Simulation summary

## Zn3CdMg2Te6 (P3m1), +1.6% biaxial strain in the (0001) plane
ωB97X results
theoretical band gap: 6.03 eV

## PbCdC4N4S4 (C2)
LDA results
theoretical band gap: 2.50 eV